Calculated properties

crystal & space group & case & functional & remark & ΔE$_{sub}$ [eV] \\
\hline
Sc5InN6 & P-3m1 & C substituting for N (site 3 of 3), 1 in 18 & SevenNet-l3i5 (machine-learned potential) & - & 3.0 \\
SrTiO$_3$ & P4/mbm & substitutional H on the O site (HO) (site 2 of 2), on 1 of 18 sublattice sites & DFT-PBEsol & - & 4.1 \\
ordered Ge$_{0.5}$Si$_{0.5}$O$_2$ & I4$_1$md & substitutional B on the Ge site (BGe), on 1 of 6 sublattice sites & DFT (LDA) & - & 2.2 \\
TaTeF2 & P4/mmm & As substituting for Te, 1 in 8 & DFT-PBEsol & - & 0.3 \\
berndtite (SnS$_2$) & P$\bar{3}$m1 & substitutional Cl on the S site (ClS), +1.6% (0001) epitaxial strain, dopant fraction 1/18 & PET-MAD-S 1.6+D3(BJ) (machine-learned potential) & - & -0.9 \\
NaScO$_2$ & I4$_1$/amd & substitutional Mg on the Sc site (MgSc), on 1 of 8 sublattice sites & DFT-r2SCAN & - & 5.1 \\
Si3GeC4 & P-43m & Sb substituting for Ge, 1 in 4 & DFT-PBEsol & doubtful: it includes the strain energy of another functional's geometry & 2.8 \\
NiFe & R$\bar{3}$m & substitutional Pd on the Ni site (PdNi), on 1 of 16 sublattice sites & MACE-MPA-0 (machine-learned potential) & - & 0.1 \\
TiNb$_3$Al$_2$C$_2$ & P3m1 & substitutional Zn on the Al site (ZnAl) (next to 6 Al, 3 Nb and 3 Ti), on 1 of 8 sublattice sites & DFT-PBEsol & - & 0.7 \\
InAl$_2$N$_3$ & P3m1 & substitutional Si on the Al site (SiAl) (site 2 of 4), on 1 of 12 sublattice sites & PET-OMat-S+D3(BJ) (machine-learned potential) & - & 1.0 \\
YSc2N3 & C2/m & Ti substituting for Sc (site 1 of 3), 1 in 8 & DFT-PBE & - & 0.4 \\
CoNi$_3$Si$_8$ & Pm$\bar{3}$m & substitutional Sb on the Si site (SbSi), on 1 of 16 sublattice sites & SevenNet-l3i5 (machine-learned potential) & - & 1.5 \\
In$_5$Al$_2$P$_7$ & Cm & substitutional Hg on the Al site (HgAl) (site 1 of 2), on 1 of 6 sublattice sites & DFT-PBEsol & - & 1.8 \\
ZrAl3 & C2/m & Ta substituting for Zr, 1 in 8 & DFT-PBE & doubtful: it includes the strain energy of another functional's geometry & 1.1 \\
Nb$_6$SnPb & Pm$\bar{3}$ & substitutional Zn on the Sn site (ZnSn), on 1 of 4 sublattice sites & DFT-PBE & doubtful: it includes the strain energy of another functional's geometry & 0.9 \\
Hf2S & Cmcm & Br substituting for S, under -0.75% of biaxial strain in the (11-20) plane, 1 in 8 & PET-OMat-S (machine-learned potential) & - & 2.5 \\
WC-type NbN & - & substitutional Ta on the Nb site (TaNb), on 1 of 18 sublattice sites & DFT-r2SCAN & - & 0.0 \\
ordered Sn$_{1.5}$Si$_{1.5}$N$_4$ & P$\bar{6}$ & substitutional In on the Si site (InSi), on 1 of 6 sublattice sites & DFT-PBEsol & - & 4.6 \\
Ti2HfCN2 & I4/mmm & Se substituting for C, 1 in 5 & DFT-PBE & doubtful: it includes the strain energy of another functional's geometry & 3.4 \\
BiSb3Te6 & Cm & Cl substituting for Te (site 4 of 6), 1 in 18 & PBE+D3(BJ) & - & -0.4 \\
GaAlPSb & R3m & Sn substituting for Al, 1 in 7 & PBEsol+D3(BJ) & doubtful: it includes the strain energy of another functional's geometry & 1.0 \\
Li$_2$Mg$_3$As$_2$Se & P4/mmm & substitutional P on the Se site (PSe), on 1 of 4 sublattice sites & PBE+D3(BJ) & doubtful: it includes the strain energy of another functional's geometry & 1.5 \\
HfW$_2$TiO$_8$ & Cmmm & substitutional N on the O site (NO) (next to 1 Hf and 2 W), on 1 of 16 sublattice sites & DFT-PBEsol & - & 3.0 \\
ordered Mg$_{0.6}$Zn$_{0.4}$O & I4/mmm & substitutional Bi on the Mg site (BiMg) (site 1 of 2), on 1 of 15 sublattice sites & rev-vdW-DF2 & doubtful: it includes the strain energy of another functional's geometry & 7.0 \\
LaY3Se4 & Pm-3m & Sr substituting for La, 1 in 4 & DFT-r2SCAN & - & 0.0 \\
GaB3As3Sb & Pmm2 & Zn substituting for B (site 2 of 3), 1 in 12 & DFT-PBEsol & - & -0.4 \\
ZnPb$_2$SnO$_5$ & P3m1 & substitutional Cl on the O site (ClO) (site 2 of 5), on 1 of 20 sublattice sites & rev-vdW-DF2 & - & 1.9 \\
quartz-type BeF$_2$ & P3$_1$21 & substitutional Al on the Be site (AlBe), on 1 of 9 sublattice sites & DFT (LDA) & doubtful: it includes the strain energy of another functional's geometry & 2.5 \\
LaMnSi$_2$ & Cmcm & substitutional Ba on the La site (BaLa), -1% (010) epitaxial strain, dopant fraction 1/8 & SevenNet-0 (machine-learned potential) & - & 1.8 \\
Ti$_2$Ru$_3$RhAl$_2$ & P4/mmm & substitutional Pd on the Rh site (PdRh), on 1 of 4 sublattice sites & MACE-MPA-0 (machine-learned potential) & - & 0.6 \\
InGaZnO$_4$ & R3m & substitutional Hg on the Ga site (HgGa), on 1 of 4 sublattice sites & MACE-MPA-0 (machine-learned potential) & - & 5.1 \\
Mg$_3$Zn$_3$S$_5$Se & P3m1 & substitutional Ga on the Zn site (GaZn) (site 1 of 3), on 1 of 12 sublattice sites & RPBE & doubtful: it includes the strain energy of another functional's geometry & 1.2 \\